Simulation summary

| formula | space group | case | theory | remark | result |
|---|---|---|---|---|---|
| amorphous TiO2 with 4.1 OH per nm² | - | reaction O-H* + Hf(NMe2)4 → O-Hf(NMe2)3* + HNMe2 (Hf(NMe2)4 = tetrakis(dimethylamido)hafnium) at a full inhibitor layer of trimethoxy(propyl)silane (bound by Si(nPr)(OMe)3 + H* → SiC5H13O2* + CH4O; 2.0 per nm²), less one molecule per cell,, 1.46 nm² cell, gas at 10 Pa | transition-state theory on optB88-vdW//r2SCAN+rVV10 | not checked against measurements; from a constrained structure, not a true saddle; one patch of a glass that a learned potential made; with estimated vibrations | Ea(from adsorbed state, 250 °C) in the Arrhenius rate law 0.14 eV; decadic logarithm of the rate coefficient in s⁻¹ for reaction out of the adsorbed state at 250 °C 7.9; log10 of the backward rate constant (s⁻¹) at 250 °C 1.6; log10 of the fraction of impinging molecules that react at 250 °C -0.4 |
| β-Si3N4(0001) covered with NH2 (6.0 nm⁻²) and NH (6.0 nm⁻²) | - | gain peak (mostly the N-H stretch of hydrogen-bonded NH bonded to two Si) in the infrared difference spectrum (after less before, reacting groups only, field normal to the surface, 20 cm-1 line width) of the step Mo(CO)6 → Mo(CO)5* + CO, 1.5 nm² cell | r2SCAN+rVV10 | not checked against measurements; the product may have lower forms | IR intensity gain per cell, expressed as a single line of equal peak height 19 km/mol |
| gas-phase reaction Si(NHiPr)(NMe2)3 → SiH(NMe2)3 + HN=CMe2 | - | - | ωB97M-V//PBE0-D3(BJ) | not checked against measurements | enthalpy of activation at 298 K (one step) 304.6 kJ/mol; GTS − G_reactants at 298 K and 1 bar, single step 309 kJ/mol; GTS − G_reactants at 500 K and 1 bar, single step 311 kJ/mol; GTS − G_reactants at 700 K and 1 bar, single step 314 kJ/mol |
| rhombohedral indium gallium zinc oxide (ZnInGaO4) | No. 160 | K_In, with the pure elements as reservoirs | rev-vdW-DF2 with HSE06 band edges | not checked against measurements | defect formation energy at mid-gap 4.36 eV; ground-state defect charge for EF − EV = Eg/2 -2 e |